First-principles data

1. NiZnAs2Te2(100) slab (space group Pmn2_1), 6.5 Å film: DFT (PBEsol) mean density of states in a window of roughly ±0.2 eV centred on EF 0.750 states/eV per atom
2. CrGaS2Br2 (space group Pmm2), sheet, 1 layer: DFT-LDA CBM depth below vacuum 5.7 eV
3. cubic perovskite KMnF3 (space group Pm-3m): DFT (PBE) polycrystalline shear modulus in the Voigt-Reuss-Hill approximation 26.50 GPa, VRH-averaged elastic modulus E 69.41 GPa, second-order elastic constant C11 105.4 GPa, second-order elastic constant C12 38.58 GPa, second-order elastic constant C44 22.68 GPa, highest spin magnetic moment among all atomic sites 4.199 μB [experiment: shear modulus 30.96 GPa (cubic perovskite, 298 K, Hill average of single-crystal elastic constants, ultrasonic pulse), C11 114.6 GPa (perovskite, single crystal, 298 K, Brillouin light scattering), C12 40.5 GPa (perovskite, single crystal, 298 K, Brillouin light scattering), C44 25.6 GPa (cubic, single crystal, Brillouin scattering), ordered moment 5 μB (perovskite, for Mn)]
4. BaFeCoAs2(100) slab (space group I-4m2), 3.9 Å film: DFT (PBE) (remark: doubtful) nearest-neighbor distance averaged over all atoms 2.509 Å, geometric slab thickness excluding atomic radii 3.253 Å, minimum interatomic distance 2.290 Å
5. Ir2P(111) slab (space group Fm-3m), 6.5 Å film: RPBE mean density of states in a window of roughly ±0.2 eV centred on EF 0.545 states/eV per atom
6. Ni2In3(0001) slab (space group P-3m1), 5.3 Å film: MACE-MPA-0 (machine-learned potential) surface energy γ 0.9 J/m^2
7. rutile GeO2(001) slab, 10.2 Å film: DFT (PBE) nearest-neighbor distance averaged over all atoms 1.861 Å, geometric slab thickness excluding atomic radii 9.080 Å
8. MnFeNi2(110) slab (space group Pmmm), 6.0 Å film: DFT (PBEsol) (remark: not the ground state) net spin moment 1.8 μ_B/atom